Calculated properties

MoRb₂Br₅I [I4mm], neutral I-on-Br antisite (5-fold site), pure-element reservoirs, 36-atom supercell | vdW-DF2 (remark: doubtful: it includes the strain energy of another functional's geometry) | defect formation energy: 0.48 eV
ScZrPSe [R3m], neutral P-on-Se antisite, 52-atom cell, from the pure elements | HSE06 (remark: doubtful: it includes the strain energy of another functional's geometry) | defect formation energy: 0.50 eV
Au₄MgSr₂Si₃ [P4̄m2], neutral missing Mg atom, pure-element reservoirs, 40-atom supercell | PBEsol | defect formation energy: 0.95 eV
VAu₃Se₄ [P4̄3m], neutral missing Au atom, pure-element reservoirs, 32-atom supercell | SevenNet-l3i5 (machine-learned potential) | defect formation energy: -0.30 eV
AgLuCs₂Cl₆ [Fm3̄m], neutral Ag-on-Cs antisite, pure-element reservoirs, 40-atom supercell | PBEsol | defect formation energy: 4.24 eV
Sc₄Sb₃Se [Cmmm], neutral Sc self-interstitial, pure-element reservoirs, 32-atom supercell | r2SCAN | defect formation energy: 2.86 eV
Al₃InAs₃Sb [R3m], neutral In self-interstitial, pure-element reservoirs, 32-atom supercell | optPBE-vdW | defect formation energy: 2.83 eV
ZrTiGe4O12 [C2], neutral O vacancy (site 3 of 6), 36-atom cell, from the pure elements | LDA (remark: doubtful: it includes the strain energy of another functional's geometry) | defect formation energy: 4.26 eV
SnAl₄Au₃Y₂ [P4̄m2], neutral missing Al atom (site 1 of 3), pure-element reservoirs, 40-atom supercell | PET-MAD-S 1.6 (machine-learned potential) | defect formation energy: 1.98 eV
Pd₃Zr [Pm3̄m], neutral Pd-on-Zr antisite, supercell of 32 atoms, under palladium-rich conditions | AM05 (remark: doubtful: it includes the strain energy of another functional's geometry) | defect formation energy: -0.91 eV
Sc4InGeC2 [P-6m2], neutral Sc-on-Ge antisite, 32-atom cell, from the pure elements | HSE06 (remark: doubtful: it includes the strain energy of another functional's geometry) | defect formation energy: 1.98 eV
AgNiPd₆ [P4/mmm], neutral Ni-on-Pd antisite (next to 2 Ag, 2 Ni and 8 Pd), pure-element reservoirs, 32-atom supercell | PBEsol | defect formation energy: 0.26 eV